Simulation summary

| formula | symmetry | functional | result |
|---|---|---|---|
| cubic In3HgIr | Pm-3m | r²SCAN | Ir–In nearest-neighbor distance 2.58 Å; Hg–In nearest-neighbor distance 3.65 Å |
| triclinic C9H15NO4 | P-1 | HSE06 | computed direct gap Eg^dir 5.14 eV; computed band gap including spin-orbit coupling 5.14 eV |
| tetragonal Sn3ZnPt4Ca2 | P-4m2 | r²SCAN | absorption cross section per unit volume of a small sphere in water from 400 to 700 nm 28 μm²/μm³; absorption cross section per unit volume of a small sphere in water from 700 to 1350 nm 5.4 μm²/μm³ |
| tetragonal RuMoTaTi | P4mm | r²SCAN | formation energy -0.43 eV atom⁻¹ |
| BaAu2SnSe4 | C2221 | r²SCAN+rVV10 shifted to the HSE06 gap | refractive index along the a axis at 589 nm 3.70; refractive index for 589 nm light polarised parallel to the b-axis 3.28; nc(589 nm) 3.36 |
| monoclinic Bi4Ag2Sr3 | C2/m | r²SCAN+rVV10 | absorptive part of the interband relative permittivity at 3 eV 14; absorptive part of the interband relative permittivity at 5 eV 6.4 |
| tetragonal Ga3Cu4Ca2Ge | P-4m2 | r²SCAN | lightness in the CIE L*a*b* color space 88; color coordinate a* 0.00; b* 9; chroma (C*ab) 9 |
| K3MoO3(PO4) | C2/m | r²SCAN | energy above the convex hull 0.0 meV per atom; E_coh 5.00 eV atom⁻¹; ρ 3.21 g/cm³ |
| tetragonal PtFe2Ge | P4/mmm | r²SCAN | Fe 3d orbital occupancy per atom 6.7; occupied Fe 3d band center relative to the Fermi level -3.06 eV; Pt 5d orbital occupancy per atom 9.0; occupied Pt 5d band center relative to the Fermi level -4.26 eV; Ge 4s orbital occupancy per atom 1.5; occupied Ge 4s band center relative to the Fermi level -9.76 eV |
| Ca2Ni4CuGe3 | P-4m2 | r²SCAN | atomic volume 15.8 A^3/atom |
| elpasolite ScAgCs2Br6 | - | r²SCAN+rVV10 | atomic volume 32.5 A^3/atom |
| orthorhombic CeKF4 | Pnma | r²SCAN+U | zz component of the K electric-field-gradient tensor in its principal axis system 1.45 ×10²¹ V/m²; K quadrupolar asymmetry parameter ηQ 0.75; magnitude of CQ(K) 2.12 MHz; highest zero-field quadrupole resonance frequency of the K nuclei 1.16 MHz |